Simulation summary

- ordered InP₀.₅Sb₀.₅ [#160], Pb replacing In (PbIn) (next to 1 P and 3 Sb), substituted fraction x = 1/14: RPBE (remark: doubtful: it includes the strain energy of another functional's geometry) substitution energy 1.0 eV
- Na₂HF [#123], (110) surface, 4.7 Å thick film: DFT (PBEsol) electron affinity 0.7 eV
- NbWSe2Te2 [P3m1], neutral Te-on-Nb antisite, 24-atom cell: optB88-vdW density of states within about 0.4 eV of the Fermi level 0.308 states/eV per atom
- Tl₄C₂TeSe [#160]: PBE+D3 computed band gap 0.0 eV
- TiTa₂C₃ [#12], (100) surface, 19.8 Å thick film: DFT (PBEsol) density of states within about 0.2 eV of the Fermi level 0.332 states/eV per atom
- Zn₂As₃I [#15]: DFT-LDA (remark: doubtful: it includes the strain energy of another functional's geometry) energy of formation -0.2 eV/atom
- Sn2Si6C7Ge [P3m1]: DFT (PBEsol) density of states within about 0.4 eV of the Fermi level 0.116 states/eV per atom
- Ge₃C [#156], (112̄0) surface, 7.1 Å thick film: PBE+D3(BJ) electron affinity 4.3 eV
- Nb₄CaSrBa₂O₁₂ [#139]: MS2 (remark: doubtful: it includes the strain energy of another functional's geometry) energy of mixing from BaSrNb2O6 and BaCaNb2O6 in the P4/mmm structure 0.544 meV/atom
- Al₂CuNi [#123], (110) surface, 8.3 Å thick film: DFT (PBE) work function 4.7 eV
- ZrHfSe₃Te [#6], two-dimensional crystal, N = 2 layers: PBE+D3(BJ) mean distance to the nearest neighbour 2.703 Å, height between the outermost atoms 9.746 Å, mean spacing of the layers 6.292 Å
- Ga₂InP₃ [#156], Mg replacing Ga (MgGa) (site 1 of 2), substituted fraction x = 1/8: DFT (PBE) computed widest gap near the Fermi level 1.004 eV, computed gap between filled and empty levels 0.000 eV